Relaxed structures from a DFT study of interstitial Hf at the perfect screw dislocation in Si (Fd-3m)

They can include metastable forms and reference structures, such as a clean host or a free molecule. Learned potentials proposed many of the starting structures, and made any amorphous part.

The defect in the dipole's cell (HfSi576, charge +1, net moment 1 μB), relaxed in r2SCAN:
577
Lattice="20.3435 -18.8596 1.9249 19.8426 18.8596 -1.9245 0 0 15.3992" pbc="T T T"
Si 28.887 9.82 -0.953
Si 13.286 8.962 -0.691
Si 26.654 9.074 -0.734
Si 13.279 6.607 -0.626
Si 15.505 9.768 -0.558
Si 24.41 13.01 -0.577
Si 17.763 5.877 -0.463
Si 24.436 5.927 -0.528
Si 19.981 6.683 -0.45
Si 19.972 9.04 -0.495
Si 22.194 9.845 -0.536
Si 15.509 12.124 -0.531
Si 22.187 12.203 -0.485
Si 17.725 12.93 -0.448
Si 17.792 3.523 -0.32
Si 17.71 15.285 -0.316
Si 19.917 16.104 -0.293
Si 19.851 18.456 -0.051
Si 15.738 0.367 -0.026
Si 39.07 0.39 -0.005
Si 13.572 -0.45 0.051
Si 5.595 0.441 0.08
Si 28.775 0.541 0.307
Si 24.634 -3.511 0.398
Si 13.503 -2.809 0.361
Si 5.484 2.785 0.358
Si 34.53 3.479 0.392
Si 26.856 -2.706 0.544
Si 32.312 2.663 0.516
Si 11.318 -3.699 0.645
Si 7.716 3.506 0.609
Si 11.305 -6.018 0.72
Si 7.708 5.88 0.704
Si 29.147 -6.689 0.843
Si 30.008 6.686 0.856
Si 30.018 9.042 0.927
Si 9.052 -6.681 1.045
Si 9.924 9.008 0.973
Si 9.924 6.646 1.052
Si 31.379 -5.967 1.183
Si 27.751 3.681 1.234
Si 27.761 6.004 1.168
Si 12.163 9.741 1.198
Si 25.542 9.855 1.236
Si 31.395 -3.619 1.283
Si 14.408 5.847 1.349
Si 25.543 12.218 1.299
Si 6.76 -2.663 1.379
Si 12.204 2.679 1.351
Si 16.633 6.643 1.439
Si 23.322 6.708 1.407
Si 16.627 8.999 1.386
Si 23.317 9.066 1.373
Si 18.847 9.804 1.431
Si 14.388 12.895 1.385
Si 4.541 -3.487 1.499
Si 33.601 -2.812 1.519
Si 25.567 2.794 1.532
Si 14.425 3.488 1.495
Si 21.103 5.905 1.483
Si 18.838 12.16 1.473
Si 21.056 12.967 1.465
Si 10.286 -0.547 1.604
Si 18.916 2.738 1.641
Si 21.127 3.549 1.619
Si 21.026 15.321 1.607
Si 33.568 -0.461 1.793
Si 23.339 -0.38 1.927
Si 2.197 0.417 1.904
Si 12.406 0.355 1.885
Si 18.986 0.388 1.915
Si 25.506 0.437 1.861
Si 35.763 0.363 1.906
Si 16.78 -0.428 1.961
Si 6.673 -0.339 2.028
Si 19.161 -16.12 2.177
Si 21.371 -15.304 2.2
Si 21.272 -3.539 2.209
Si 16.83 -2.782 2.189
Si 21.346 -12.95 2.333
Si 19.085 -6.699 2.339
Si 21.303 -5.893 2.35
Si 14.618 -3.586 2.292
Si 23.481 -2.723 2.255
Si 35.67 2.707 2.261
Si 4.359 3.575 2.285
Si 16.882 -12.215 2.375
Si 23.564 -12.149 2.408
Si 16.873 -9.857 2.425
Si 23.561 -9.792 2.44
Si 19.095 -9.055 2.382
Si 14.63 -5.94 2.422
Si 14.659 -13.017 2.467
Si 25.785 -6.634 2.513
Si 10.153 -2.77 2.512
Si 12.411 -9.084 2.626
Si 25.782 -8.988 2.577
Si 12.415 -6.736 2.632
Si 28.034 -3.506 2.576
Si 31.159 3.494 2.555
Si 28.022 -5.872 2.698
Si 8.811 2.867 2.656
Si 31.153 5.859 2.698
Si 28.801 0.566 2.794
Si 8.709 0.561 2.932
Si 28.889 9.838 2.903
Si 7.933 -5.863 3.036
Si 11.057 5.847 3.046
Si 32.52 -6.774 3.117
Si 28.916 2.872 3.07
Si 26.657 6.729 3.148
Si 26.659 9.082 3.139
Si 7.944 -3.495 3.155
Si 30.265 -2.836 3.172
Si 11.06 3.481 3.185
Si 13.282 6.631 3.237
Si 13.277 8.994 3.175
Si 24.44 5.932 3.329
Si 15.505 9.771 3.297
Si 22.193 9.837 3.313
Si 15.501 12.125 3.323
Si 24.409 12.997 3.266
Si 34.728 -3.612 3.428
Si 17.757 5.87 3.388
Si 19.977 6.676 3.398
Si 19.971 9.032 3.354
Si 22.187 12.194 3.362
Si 17.717 12.935 3.408
Si 36.933 -2.792 3.55
Si 3.393 -2.72 3.484
Si 15.565 2.7 3.477
Si 17.781 3.513 3.528
Si 24.459 3.577 3.458
Si 17.689 15.291 3.544
Si 22.249 2.769 3.565
Si 19.901 16.106 3.567
Si 26.779 -0.331 3.736
Si 3.237 -0.379 3.821
Si 36.902 -0.439 3.786
Si 15.606 0.358 3.835
Si 22.304 0.42 3.844
Si 32.554 0.378 3.788
Si 39.099 0.386 3.838
Si 19.834 18.456 3.835
Si 30.466 -0.608 3.92
Si 13.381 -0.457 3.934
Si 20.111 -0.399 3.866
Si 5.403 0.437 3.9
Si 22.493 -16.093 4.101
Si 18.04 -15.339 4.137
Si 17.951 -3.566 4.128
Si 20.162 -2.751 4.107
Si 24.629 -3.487 4.236
Si 13.489 -2.8 4.21
Si 5.469 2.795 4.211
Si 34.532 3.496 4.244
Si 18.01 -12.983 4.277
Si 24.684 -12.931 4.336
Si 20.229 -12.176 4.268
Si 20.22 -9.819 4.309
Si 15.754 -6.722 4.334
Si 22.435 -6.657 4.299
Si 17.972 -5.921 4.258
Si 26.845 -2.66 4.345
Si 13.54 -12.234 4.437
Si 15.757 -9.078 4.366
Si 22.442 -9.016 4.35
Si 24.657 -5.849 4.391
Si 32.317 2.69 4.379
Si 26.908 -12.152 4.507
Si 13.539 -9.881 4.503
Si 26.906 -9.797 4.519
Si 11.257 -3.522 4.46
Si 7.655 3.684 4.496
Si 11.264 -5.895 4.556
Si 7.666 6.003 4.57
Si 29.141 -6.69 4.688
Si 30.02 6.664 4.688
Si 29.136 -9.048 4.765
Si 9.923 9.023 4.822
Si 30.02 9.025 4.765
Si 9.048 -6.66 4.904
Si 9.919 6.664 4.896
Si 31.392 -6.028 5.014
Si 27.8 5.909 5.021
Si 31.411 -3.708 5.085
Si 27.811 3.545 5.092
Si 12.149 9.779 5.075
Si 25.533 9.867 5.091
Si 6.772 -2.695 5.199
Si 12.214 2.648 5.229
Si 14.41 5.83 5.197
Si 16.628 8.997 5.237
Si 23.314 9.065 5.224
Si 25.532 12.223 5.156
Si 14.38 12.897 5.243
Si 4.551 -3.505 5.338
Si 33.599 -2.838 5.348
Si 14.434 3.468 5.349
Si 21.099 5.906 5.333
Si 16.632 6.639 5.291
Si 23.317 6.708 5.259
Si 18.851 9.802 5.28
Si 18.846 12.159 5.32
Si 21.065 12.97 5.312
Si 25.592 2.79 5.383
Si 21.04 15.326 5.449
Si 8.69 0.532 5.453
Si 18.91 2.737 5.486
Si 21.121 3.551 5.465
Si 33.688 -0.486 5.62
Si 6.57 -0.371 5.732
Si 18.975 0.386 5.737
Si 25.72 0.45 5.697
Si 16.784 -0.433 5.761
Si 23.486 -0.364 5.774
Si 2.197 0.415 5.81
Si 35.837 0.366 5.759
Si 12.3 0.324 5.88
Si 19.166 -16.123 6.026
Si 21.377 -15.312 6.049
Si 16.825 -2.782 6.028
Si 14.614 -3.591 6.136
Si 21.291 -3.525 6.064
Si 23.508 -2.707 6.112
Si 35.671 2.705 6.106
Si 4.356 3.575 6.142
Si 21.352 -12.956 6.182
Si 16.886 -12.206 6.226
Si 19.1 -9.046 6.234
Si 19.093 -6.689 6.193
Si 21.313 -5.881 6.201
Si 14.664 -13.006 6.325
Si 23.571 -12.153 6.259
Si 16.878 -9.848 6.277
Si 23.563 -9.796 6.29
Si 14.631 -5.944 6.262
Si 12.407 -9.082 6.445
Si 25.79 -9.013 6.42
Si 12.407 -6.726 6.433
Si 25.78 -6.65 6.355
Si 27.973 -3.49 6.383
Si 30.351 -0.534 6.371
Si 8.821 2.754 6.362
Si 31.148 3.513 6.412
Si 28.003 -5.86 6.533
Si 10.163 -2.881 6.506
Si 31.143 5.877 6.557
Si 28.889 9.817 6.746
Si 10.266 -0.576 6.783
Si 7.916 -5.859 6.896
Si 30.205 -2.832 6.884
Si 11.04 5.845 6.886
Si 32.494 -6.718 7.003
Si 7.915 -3.495 7.034
Si 28.949 2.792 6.998
Si 11.029 3.477 7.006
Si 26.658 6.713 6.966
Si 13.283 8.966 7.009
Si 26.659 9.066 6.971
Si 13.277 6.609 7.075
Si 15.503 9.77 7.145
Si 24.413 13.008 7.125
Si 17.765 5.875 7.24
Si 24.441 5.924 7.172
Si 19.976 9.037 7.206
Si 22.196 9.843 7.165
Si 15.505 12.129 7.173
Si 22.191 12.201 7.215
Si 34.696 -3.614 7.276
Si 3.415 -2.72 7.324
Si 15.583 2.704 7.335
Si 24.457 3.569 7.302
Si 19.983 6.681 7.251
Si 17.723 12.93 7.252
Si 36.904 -2.789 7.416
Si 32.406 0.405 7.418
Si 22.244 2.766 7.405
Si 17.793 3.521 7.382
Si 17.7 15.285 7.382
Si 19.911 16.104 7.405
Si 22.302 0.414 7.645
Si 3.374 -0.377 7.68
Si 20.091 -0.401 7.692
Si 36.86 -0.438 7.677
Si 26.778 -0.328 7.735
Si 15.737 0.363 7.674
Si 39.054 0.388 7.712
Si 19.85 18.456 7.652
Si 13.571 -0.452 7.75
Si 5.598 0.442 7.781
Si 28.945 0.577 7.783
Si 22.486 -16.091 7.963
Si 18.04 -15.336 7.985
Si 17.943 -3.561 7.974
Si 20.155 -2.751 7.951
Si 18.011 -12.981 8.125
Si 20.23 -12.177 8.114
Si 22.437 -6.657 8.148
Si 17.966 -5.917 8.107
Si 24.646 -3.491 8.095
Si 13.503 -2.81 8.061
Si 5.485 2.786 8.058
Si 34.516 3.479 8.088
Si 24.687 -12.929 8.196
Si 20.222 -9.82 8.157
Si 15.753 -9.074 8.216
Si 22.443 -9.015 8.199
Si 15.746 -6.718 8.185
Si 24.661 -5.852 8.239
Si 26.867 -2.669 8.23
Si 32.283 2.68 8.225
Si 13.53 -12.213 8.287
Si 13.526 -9.852 8.35
Si 11.318 -3.7 8.345
Si 7.717 3.509 8.308
Si 26.903 -12.128 8.405
Si 26.902 -9.777 8.396
Si 11.305 -6.019 8.42
Si 7.709 5.885 8.403
Si 29.116 -6.666 8.531
Si 30.011 6.674 8.55
Si 29.139 -9.035 8.616
Si 30.018 9.033 8.623
Si 9.053 -6.684 8.744
Si 9.924 6.652 8.749
Si 9.921 9.018 8.668
Si 31.326 -5.901 8.886
Si 27.774 3.632 8.923
Si 27.773 5.967 8.873
Si 12.155 9.767 8.883
Si 25.546 9.848 8.939
Si 31.302 -3.498 8.978
Si 14.411 5.842 9.044
Si 25.545 12.213 9
Si 6.763 -2.663 9.078
Si 12.204 2.678 9.05
Si 16.632 6.644 9.138
Si 23.325 6.705 9.107
Si 16.627 9.001 9.086
Si 23.319 9.063 9.073
Si 18.848 9.804 9.129
Si 14.377 12.924 9.077
Si 4.545 -3.488 9.199
Si 33.568 -2.808 9.199
Si 25.576 2.787 9.232
Si 14.426 3.485 9.192
Si 21.106 5.902 9.183
Si 18.841 12.159 9.17
Si 21.058 12.966 9.162
Si 10.286 -0.548 9.304
Si 18.918 2.735 9.339
Si 21.13 3.546 9.316
Si 21.03 15.32 9.3
Hf 30.793 -0.721 9.383
Si 33.509 -0.463 9.427
Si 23.374 -0.378 9.619
Si 2.198 0.417 9.604
Si 12.406 0.354 9.584
Si 18.991 0.385 9.607
Si 25.557 0.432 9.566
Si 35.716 0.397 9.614
Si 16.784 -0.431 9.657
Si 6.678 -0.338 9.727
Si 19.15 -16.12 9.882
Si 21.364 -15.306 9.903
Si 21.277 -3.538 9.909
Si 16.831 -2.783 9.887
Si 21.343 -12.951 10.034
Si 19.086 -6.699 10.039
Si 21.305 -5.893 10.049
Si 14.618 -3.588 9.991
Si 23.487 -2.722 9.956
Si 35.635 2.732 9.977
Si 4.36 3.575 9.984
Si 16.876 -12.218 10.074
Si 23.562 -12.149 10.108
Si 16.871 -9.859 10.125
Si 23.559 -9.791 10.141
Si 19.094 -9.056 10.082
Si 14.63 -5.942 10.121
Si 14.649 -13.016 10.167
Si 25.774 -6.629 10.214
Si 10.153 -2.772 10.212
Si 12.41 -9.089 10.324
Si 25.78 -8.985 10.278
Si 12.415 -6.74 10.332
Si 27.992 -3.502 10.278
Si 31.125 3.484 10.271
Si 28.012 -5.872 10.407
Si 8.813 2.868 10.355
Si 31.135 5.851 10.405
Si 8.712 0.563 10.632
Si 28.89 9.831 10.602
Si 7.934 -5.865 10.736
Si 11.058 5.849 10.742
Si 32.505 -6.734 10.804
Si 28.778 0.457 10.783
Si 28.897 2.792 10.786
Si 26.664 6.707 10.849
Si 26.663 9.067 10.84
Si 7.945 -3.497 10.854
Si 11.061 3.483 10.883
Si 13.283 6.633 10.924
Si 13.279 8.995 10.855
Si 24.441 5.928 11.029
Si 15.503 9.784 10.989
Si 22.193 9.837 11.011
Si 15.499 12.144 11.017
Si 24.409 12.998 10.963
Si 34.706 -3.576 11.134
Si 30.155 -2.793 11.055
Si 17.758 5.868 11.086
Si 19.977 6.676 11.096
Si 19.972 9.032 11.053
Si 22.188 12.194 11.061
Si 17.719 12.94 11.1
Si 36.924 -2.783 11.241
Si 3.396 -2.719 11.18
Si 15.565 2.698 11.175
Si 17.782 3.512 11.225
Si 24.459 3.574 11.155
Si 17.696 15.296 11.232
Si 22.248 2.767 11.262
Si 19.907 16.108 11.257
Si 3.244 -0.379 11.517
Si 26.722 -0.385 11.506
Si 36.875 -0.433 11.485
Si 15.607 0.357 11.531
Si 22.304 0.416 11.528
Si 32.379 0.402 11.546
Si 39.083 0.39 11.527
Si 19.837 18.458 11.52
Si 13.382 -0.458 11.632
Si 20.11 -0.402 11.557
Si 5.408 0.437 11.597
Si 22.493 -16.093 11.8
Si 18.024 -15.341 11.842
Si 17.949 -3.569 11.827
Si 20.161 -2.754 11.805
Si 24.613 -3.505 11.947
Si 13.489 -2.802 11.909
Si 5.472 2.795 11.909
Si 17.999 -12.986 11.979
Si 24.685 -12.931 12.035
Si 20.221 -12.182 11.968
Si 20.213 -9.825 12.009
Si 15.751 -6.727 12.033
Si 22.426 -6.666 12.001
Si 17.97 -5.924 11.958
Si 34.491 3.486 11.968
Si 13.525 -12.244 12.14
Si 15.751 -9.084 12.066
Si 22.436 -9.023 12.052
Si 24.646 -5.863 12.1
Si 26.833 -2.703 12.091
Si 32.247 2.716 12.128
Si 26.908 -12.151 12.206
Si 13.532 -9.889 12.204
Si 26.907 -9.796 12.219
Si 11.257 -3.524 12.159
Si 30.277 -0.532 12.182
Si 7.657 3.684 12.194
Si 11.264 -5.899 12.256
Si 7.668 6.003 12.268
Si 29.141 -6.687 12.394
Si 30.009 6.657 12.397
Si 29.137 -9.047 12.465
Si 9.929 9.021 12.521
Si 30.014 9.02 12.469
Si 9.048 -6.665 12.603
Si 9.921 6.664 12.594
Si 31.395 -6.025 12.717
Si 27.796 5.881 12.733
Si 31.446 -3.704 12.84
Si 27.803 3.505 12.813
Si 12.162 9.762 12.759
Si 25.532 9.868 12.784
Si 6.772 -2.695 12.898
Si 12.214 2.649 12.928
Si 14.408 5.834 12.891
Si 16.626 9.001 12.93
Si 23.313 9.066 12.923
Si 25.53 12.224 12.852
Si 14.387 12.914 12.94
Si 4.551 -3.504 13.036
Si 14.434 3.471 13.045
Si 21.098 5.906 13.031
Si 16.631 6.641 12.985
Si 23.315 6.709 12.956
Si 18.849 9.805 12.976
Si 18.844 12.162 13.016
Si 21.064 12.971 13.009
Si 33.616 -2.8 13.074
Si 25.575 2.777 13.086
Si 21.039 15.328 13.146
Si 8.691 0.532 13.152
Si 18.909 2.737 13.184
Si 21.12 3.551 13.163
Si 33.646 -0.443 13.333
Si 6.571 -0.372 13.431
Si 18.974 0.385 13.43
Si 25.644 0.433 13.411
Si 16.782 -0.432 13.458
Si 23.432 -0.377 13.481
Si 2.2 0.416 13.499
Si 35.818 0.37 13.453
Si 12.302 0.324 13.578
Si 19.162 -16.121 13.725
Si 21.375 -15.313 13.746
Si 16.823 -2.783 13.727
Si 14.613 -3.593 13.835
Si 21.279 -3.535 13.766
Si 23.492 -2.72 13.82
Si 35.673 2.708 13.808
Si 4.357 3.573 13.839
Si 21.35 -12.958 13.881
Si 16.872 -12.215 13.929
Si 19.092 -9.054 13.935
Si 19.085 -6.697 13.894
Si 21.304 -5.891 13.903
Si 14.646 -13.014 14.031
Si 23.57 -12.157 13.958
Si 16.87 -9.857 13.978
Si 23.56 -9.802 13.99
Si 14.628 -5.947 13.962
Si 12.402 -9.087 14.147
Si 25.788 -9.022 14.123
Si 12.405 -6.73 14.133
Si 25.778 -6.662 14.06
Si 28.004 -3.525 14.121
Si 8.821 2.754 14.061
Si 10.162 -2.881 14.205
Si 31.106 3.509 14.16
Si 28.007 -5.887 14.254
Si 31.127 5.873 14.27
Si 10.267 -0.576 14.482
Si 7.916 -5.86 14.594
Si 30.448 -0.643 14.594
Si 11.041 5.844 14.586
Si 32.516 -6.748 14.693
Si 7.914 -3.495 14.733
Si 30.259 -2.952 14.689
Si 11.029 3.477 14.705
Si 26.649 6.725 14.657
Si 28.907 2.752 14.76
Si 34.728 -3.591 14.996
Si 3.414 -2.72 15.021
Si 15.581 2.709 15.034
Si 24.449 3.572 15.002
Si 36.934 -2.784 15.107
Si 22.236 2.767 15.106
Si 32.478 0.341 15.284
Si 3.37 -0.376 15.376
Si 20.07 -0.402 15.395
Si 26.663 -0.382 15.426
Si 36.886 -0.436 15.36
Si 22.271 0.415 15.353
Si 22.488 -16.091 15.659
Si 18.04 -15.336 15.683
Si 17.937 -3.564 15.675
Si 20.147 -2.753 15.653
Si 18.01 -12.982 15.824
Si 20.229 -12.179 15.813
Si 22.431 -6.666 15.849
Si 17.961 -5.92 15.808
Si 24.687 -12.932 15.895
Si 20.218 -9.824 15.856
Si 15.748 -9.079 15.917
Si 22.439 -9.022 15.899
Si 15.742 -6.722 15.885
Si 24.654 -5.868 15.943
Si 13.519 -12.222 15.995
Si 26.902 -12.135 16.105
Si 13.52 -9.859 16.052
Si 26.904 -9.786 16.097
Si 29.142 -9.049 16.319
